## gas-phase dissociation Hacnac → CH3C(O)CHC(CH3)NH + CH3, parent molecule: 4-methylamino-3-penten-2-one
ωB97M-V//ωB97X-D3(BJ) results
remark: not checked against measurements
bond dissociation energy (BDE) at 0 K: 3.37 eV

## Rh_Pt point defect in suspended monolayer 1T-PtSe₂
rev-vdW-DF2 results
remark: not checked against measurements
formation energy when neutral (from fcc Rh and fcc Pt): 0.60 eV

## cobalt cluster (n = 6) on a bare RuO₂(110) substrate, lowest-energy non-flat-lying structure
PBEsol results
remark: the slab's magnetism may be an artefact
r_min(Co-Co) within the cluster: 2.22 Å
distance to the nearest surface O atom: 1.84 Å
total Bader charge of the cluster: 2.52 e
Σm_Hirshfeld over the cluster atoms (spin only): 11.4 μ_B
adhesion energy relative to the free cluster frozen in its supported geometry (positive = bound): 12.54 eV

## a-InGaZnO₄ (low density, 5.53 g/cc), O atom (neighbours Ga at 1.84 Å (which has 3 O), Zn at 2.07 Å (4 O), Zn at 2.12 Å (4 O), In at 2.18 Å (6 O); 2.47 Å from the defect) at an O vacancy (charge +1; the missing O was bonded to 2 In, 1 Ga and 1 Zn; nearest metals Ga at 1.7 Å, Zn at 2.0 Å, In at 2.5 Å, In at 2.9 Å and Ga at 3.2 Å)
LAK on r2SCAN geometries results
remark: not checked against measurements; a learned potential made the glass; this form is never the stable one in HSE06
¹⁷O a_iso: -42.5 MHz
smallest-magnitude ¹⁷O A-tensor principal component: -31.6 MHz
principal value of A(¹⁷O) with the second-largest magnitude: -31.9 MHz
¹⁷O HFC tensor principal value of greatest magnitude: -64.0 MHz

## atomic O adsorbed on Si-terminated tetragonal MoSi2(112) precovered with 7.3 O per nm², A = 1.24 nm²
rev-vdW-DF2 results
remark: the surface itself rearranges; the layer rearranges into a lower form than its reference; the layer has a lower arrangement that the search missed; may include a further rebuilding of the surface
net atoms-in-molecules (AIM) charge of the adsorbate: -1.64 e
ΔWF on adsorption: 0.13 eV
highest-frequency harmonic mode of the adsorbate: 624 1/cm

## a bilayer of WSSe (S-W-Se from the bottom) on WSe2 sliding from AbA BcB to AbA CaC stacking, sites lettered from the bottom, anions in capitals, strained to a common lattice
rev-vdW-DF2 results
remark: not checked against measurements; sensitive to the choice of valence shells
interlayer binding energy (in AbA BcB stacking): 22.84 meV/Å²
sliding barrier (out of AbA BcB stacking): 20.57 meV per unit cell
sliding barrier per area (out of AbA BcB stacking): 2.229 meV/Å²
sliding energy barrier from AbA CaC stacking: 13.02 meV per unit cell
peak interlayer shear stress (out of AbA BcB stacking): 569 MPa

## zincblende GeSi [F4̄3m, No. 216], germanium-site indium, modeled as ordered, charge state q = -1, no phonon scattering by electrons or holes
r2SCAN + T-matrix and Boltzmann transport results
remark: this method missed its lab check on dopants that give free carriers; the real, disordered material conducts heat much less well
defect concentration for a 10% reduction in lattice thermal conductivity at 300 K: 4.5e+18 cm⁻³
defect concentration for a 50% reduction in lattice thermal conductivity at 300 K: 8.6e+19 cm⁻³

## oxygen interstitial (O_i) in a-In-Ga-Zn-O with In:Ga:Zn = 3:2:1, at a site where it rests at charge 0 as a peroxide ion, with O bonded to Zn at 2.10 Å, In at 2.13 Å, In at 2.37 Å, and O bonded to Ga at 2.08 Å, In at 2.27 Å, In at 2.58 Å
r2SCAN results
remark: a learned potential made the glass; not checked against measurements, and a related check on crystals missed; a single hole may be bound too weakly; one site in one model
defect correlation energy U_eff: -0.66 eV

## gaseous BH3(thf), name: trihydrido(tetrahydrofuran)boron
ωB97M-V//ωB97X-D3(BJ) results
remark: the ion is at best metastable
B 2p character of the added electron's orbital in the dissociated anion: 98 %
rms radius of the added electron's orbital after fragmentation of the anion: 2.3 Å

## Hf₀.₅Zr₀.₅O₂:(Lu,Ta) in the polar Pca2₁ phase, on 6.25% and 6.25% of cation sites respectively, 0 GPa, Hf₁₄Zr₁₄Lu₂Ta₂O₆₄ quasirandom supercell, single configuration, single domain, 1-axis on the long axis, 3-axis on the polarization vector as defined from cubic fluorite
r2SCAN+rVV10 results
remark: not checked against measurements
elastic stiffness C11: 386 GPa
elastic stiffness C22: 398 GPa
elastic stiffness C33: 385 GPa
elastic stiffness C23: 130 GPa
elastic stiffness C13: 114 GPa
elastic stiffness C12: 150 GPa

## Al/Co-terminated (110) face of CoAl with one silver atom substituted at a top-layer aluminum site
rev-vdW-DF2 results
Δz of Ag from the topmost clean-surface atoms (positive outward): 0.27 Å
deviation of the silver atom from the regular lattice position: 0.27 Å
nearest-neighbor Ag–Co distance: 2.58 Å
nearest-neighbor Ag–Al distance: 2.83 Å
partial charge on Ag from Bader analysis: -0.30 e
maximum host-atom displacement: 0.08 Å

## amorphous indium gallium zinc oxide with an atomic ratio of In:Ga:Zn = 1:3:2, O atom (bonded to 1 Ga and 2 Zn; 3.01 Å from the defect) at an O vacancy holding one H (charge -1; as H on metal; the missing O was bonded to 2 In and 1 Ga; nearest metals Ga at 1.8 Å, In at 1.8 Å, In at 2.0 Å, Ga at 3.2 Å and Ga at 3.2 Å)
r2SCAN results
remark: such values missed their lab check; a learned potential made the glass; it may ionize in a larger cell; metals trap two of the electrons, and in HSE06 such forms are almost never as stable as charge +1
¹⁷O C_Q: 4.52 MHz
quadrupole asymmetry parameter η: 0.21

## the 180° domain wall on (100) in tetragonal BaTiO3, at -1.5% biaxial strain across the polar axis
HSE06 on r2SCAN+rVV10 geometries results
remark: not checked against measurements
calculated band-gap energy (of a single domain, on the supercell's k-mesh): 3.41 eV
calculated band-gap energy (with the walls, on the supercell's k-mesh): 3.39 eV
VBM shift relative to a single domain: 0.00 eV
conduction band edge relative to a single domain's: -0.01 eV

## the gas-phase reaction HfCp(NMe2)3 + HF → HfCpF(NMe2)2 + HNMe2
transition-state theory on ωB97M-V//PBE0-D3(BJ) results
remark: not checked against measurements; the reactants first form a complex; the barrier from the reactants' complex may be much higher; at the collision or kT/h limit
log10(k′/s⁻¹), with k′ the pseudo-first-order rate constant at 100 Pa co-reactant and 200 °C: 6.9

## Ru(0001) with 4.0 F per nm² on its terrace, etch step *RuO2 + *F → RuO2F(g) (the Ru is an adatom, and takes F from the terrace), 1.01 nm² cell
r2SCAN+rVV10 results
remark: the open-shell product is less sure
ZPE correction to the reaction energy toward the non-interacting products: -0.02 eV

## a free-standing (110) film of 8 cation layers cut from anatase (I41/amd) TiO2, bare
HSE06 on r2SCAN+rVV10 geometries results
remark: not checked against measurements; these methods wrongly put other TiO2 phases below rutile
energy relative to bulk rutile (P42/mnm): 387.6 meV per cation
ΔE_bulk of the parent crystal vs. rutile (P42/mnm): -91.7 meV per cation

## amorphous SiO2 with 4.1 OH per nm², reaction O-H* + MoCp2H2 → O-MoH(C5H5)2* + H2 (MoCp2H2 = bis(cyclopentadienyl)dihydridomolybdenum), 1.45 nm² cell, gas at 10 Pa
transition-state theory on rev-vdW-DF2//r2SCAN+rVV10 results
remark: this method missed its lab check on sticking probabilities; a higher saddle may lie on the way; one patch of a glass that a learned potential made; the adsorbed and transition states count from slightly different forms of the surface; the reference surface relaxed to a lower form; the slab has a lower form; the surface rearranged as it relaxed
Arrhenius activation energy at 250 °C, relative to the adsorbed state: 1.30 eV
log10(k/s⁻¹) from the adsorbed state at 250 °C: 0.5

## the reaction PF2* → PF* + F* on Rh(111)
RPBE//rev-vdW-DF2 results
activation energy (Ea) relative to the adsorbed reactant state: 0.91 eV

## neutral Co atom interacting with a neutral Ru atom in vacuum, zero of energy at infinitely separated atoms, lowest electronic state obtained
scalar-relativistic ωB97M-V results
remark: not checked against measurements
interatomic potential energy U(r) at r = 0.7 Å: 541.3 eV
interatomic potential energy U(r) at r = 0.8 Å: 304.4 eV
interatomic potential energy U(r) at r = 0.9 Å: 177.7 eV
interatomic potential energy U(r) at r = 1 Å: 105.3 eV
interatomic potential energy U(r) at r = 1.1 Å: 62.23 eV
interatomic potential energy U(r) at r = 1.2 Å: 36.40 eV

## gas-phase dissociation AlBr3(OMe2) → AlBr2(OMe2) + Br
r2SCAN-D4//ωB97X-D3(BJ) results
remark: not checked against measurements
bond dissociation energy (BDE) at 0 K: 4.46 eV

## Ta-substituted InGaZnO₄ (R3m, 25% of the Ga sublattice, 3.1×10²¹ cm⁻³), non-SOC calculation, crystal with distinct Ga and Zn layers, ordered array of charge-neutral dopants, undoped lattice constants from r2SCAN
LAK on r2SCAN geometries results
remark: not checked against measurements; dopant states pin the Fermi level, so the carrier count is an estimate
mean energy of the second-lowest minority-spin Ta d level in the conduction band (above the valence band edge): 5.37 eV
bottom of the second-lowest minority-spin Ta d level in the conduction band (above the valence band edge): 4.97 eV
top of the second-lowest minority-spin Ta d level in the conduction band (above the valence band edge): 5.75 eV
filling of the second-lowest minority-spin Ta d level in the conduction band: 0.0 %
share on Ta of the second-lowest minority-spin Ta d level in the conduction band: 60 %

## tantalum carbide [Fm3̄m, No. 225], Al dissolved, chemical potentials bounded by the elemental phases or spontaneous vacancy formation, competing compounds not considered
RPBE on r2SCAN geometries results
remark: not checked against measurements
equilibrium activation energy for diffusion by the interstitial mechanism, relative to its most stable site (Ta-rich limit): 9.66 eV
equilibrium activation energy for diffusion by the interstitial mechanism, relative to its most stable site (C-rich limit): 10.08 eV

## amorphous hydrogenated silicon carbide (a-SiC:H) containing 42 at.% hydrogen (Si₄₀C₄₄H₆₀ model), one Xe atom, diffusion bottleneck in a single cell, its center 1.59 Å from the closest atom of the guest-free glass, closest contact d(Xe–H) = 2.15 Å
rev-vdW-DF2 on r2SCAN+rVV10 geometries results
remark: not checked against measurements; the glass is a bond-switching model
permeation energy barrier ΔE_perm (top of the easiest pathway through the glass, with the free gas as zero): 2.97 eV
diffusion energy barrier ΔE_diff (top of the easiest pathway through the glass, with the lowest-energy site as zero): 2.32 eV

## gallium zinc oxide (amorphous, 1 Ga per 5 Zn), Zn atom (neighbours O at 1.98, 2.00 and 2.06 Å; H at 1.67 Å; nearest metal Zn at 2.88 Å; 1.67 Å from the defect) at an O vacancy holding one H (charge -1; as H on metal; the missing O was bonded to 1 Ga and 2 Zn; nearest metals Zn at 1.8 Å, Zn at 2.1 Å, Zn at 2.7 Å, Zn at 2.7 Å and Ga at 2.9 Å)
HSE06 on r2SCAN geometries results
remark: such values missed their lab check; a learned potential made the glass; metals trap two of the electrons, and in HSE06 such forms are almost never as stable as charge +1
⁶⁷Zn quadrupolar coupling constant C_Q: 11.2 MHz
quadrupole asymmetry parameter η: 0.69

## gaseous Ru(hfac)2, hfac: hexafluoroacetylacetonato
PBE0-D3(BJ) results
coordination bond length Ru-O, central atom to ligand: 1.999 Å
intrinsic atomic orbital charge on the central Ru: 1.05 e
QTAIM charge on the central Ru: 1.33 e

## bare amorphous Al2O3, surface Al atom (bonded to 3 O, and to F of the adsorbate; 0.6 Å below the adsorbate-free surface's top heavy atom) beside reacted HF (split into F (on Al) and H (on O)), coverage 0.90 per nm²
PBEsol ΔSCF on r2SCAN+rVV10 geometries results
remark: its lab check passed, but had no case like this; one small patch, and a learned potential made the glass; its calibration, in a metal, may not carry over; other products may be lower
binding energy Eb of the aluminum 2p3/2 level with respect to the vacuum level of the surface without adsorbates (calibrated to one measured line): 80.26 eV

## wurtzite GaN:Hf with 12.5% cation-site substitution and 4.17% of cation sites vacant for charge compensation, zero stress, one Ga₄₀Hf₆N₄₈ special quasirandom structure (SQS)
HSE06 on r2SCAN+rVV10 geometries results
remark: this method missed its lab check
calculated band-gap energy (counting any defect levels): 2.82 eV

## amorphous Si3N4 with 4.3 NH2 and 4.3 NH per nm², reaction CoCp(CO)2 → CoC7H5O2* (in which the surface's Si-N bond parts; CoCp(CO)2 = dicarbonyl(cyclopentadienyl)cobalt), 1.16 nm² cell, gas at 10 Pa
transition-state theory on rev-vdW-DF2//r2SCAN+rVV10 results
remark: this method missed its lab check on sticking probabilities; its edge-sharing tetrahedra may be unusually reactive; one patch of a glass that a learned potential made; the product can fall back, so it assumes a further step that takes 1 s; the slab has a lower form; with estimated vibrations
log10 of the net rate per site in s⁻¹ at 150 °C, for this reaction in the absence of competing ones: -12.4
log10 of the net rate per site in s⁻¹ at 250 °C, for this reaction in the absence of competing ones: -10.5
log10 of the net rate per site in s⁻¹ at 350 °C, for this reaction in the absence of competing ones: -10.5
log10 of the net rate per site in s⁻¹ at 450 °C, for this reaction in the absence of competing ones: -11.2

## 4H-silicon carbide, silicon–vacancy complex (Si_C–V_C), 4H polytype, charge +1, spin 1/2, on the quasi-cubic site of C and the quasi-cubic site of C, about C1 symmetry, nucleus: C with 4 Si at 1.84 to 1.91 Å, 1.84 Å from the atom with the most spin
DD-PBE0 on HSE06 geometries results
¹³C isotropic hyperfine parameter a_iso: 14.7 MHz
anisotropic ¹³C HFC A_aniso (A∥ = A_iso + 2A_aniso): 3.46 MHz
Voronoi spin population of the atom: 0.035 electrons

## amorphous In-Ga-Zn oxide (In:Ga:Zn = 2:1:1), O atom (of a hydroxyl; neighbours Zn at 2.01 Å (which has 4 O), In at 2.29 Å (6 O), In at 2.40 Å (5 O); H at 0.993 Å; 0.99 Å from the defect) at interstitial H (charge +1; as a hydroxyl; nearest metals Zn at 2.3 Å, Zn at 2.3 Å, In at 2.6 Å, Ga at 2.8 Å and In at 3.0 Å), 1 eV broadening, energy scale calibrated to ZnO's measured peak
r2SCAN with a full core hole results
remark: not checked against measurements; a learned potential made the glass
peak absorption cross section at the oxygen K edge (1st peak out of 2): 1.11 Mb
peak absorption cross section at the oxygen K edge (2nd peak out of 2): 1.28 Mb

## gaseous TaCl4(OAc), name: (acetato)tetrachlorotantalum
PBE0-D3(BJ)//ωB97X-D3(BJ) results
remark: not checked against measurements
vertical ionization potential: 10.61 eV
AIE: 9.82 eV
EA (vertical): 2.03 eV
adiabatic electron affinity EA_ad: 2.27 eV
anion vertical electron detachment energy (VEDE): 2.57 eV

## amorphous indium gallium zinc oxide with an atomic ratio of In:Ga:Zn = 5:1:6, Zn atom (with a share of the trapped electrons; neighbours O at 1.93, 2.03 and 2.08 Å; nearest metal In at 2.59 Å; 4.19 Å from the defect) at interstitial H (charge -1; as a hydroxyl; nearest metals In at 2.6 Å, Zn at 2.6 Å, In at 2.7 Å, Zn at 2.7 Å and In at 2.8 Å)
HSE06 ΔSCF on r2SCAN geometries results
remark: not checked against measurements; a learned potential made the glass; the structure isn't a minimum in HSE06; it may ionize in a larger cell; metals trap two of the electrons, and in HSE06 such forms are almost never as stable as charge +1; without the cell's charged background, about 0.2 eV higher per unit of positive charge
Zn 2p BE shift vs. mean Zn BE of the defect-free film: 0.08 eV